When Nb₄TiZrN₆ (C2, #5) is calculated with DFT-LDA, the density of states within about 0.4 eV of the Fermi energy is 0.385 states/eV per atom.